Computed values

Within DFT-PBE, monoclinic NiAl2In [P2/m] is found to have a mean Al–neighbor distance (3 nearest neighbors) of 2.710 Å and a mean In–neighbor distance (3 nearest neighbors) of 2.604 Å.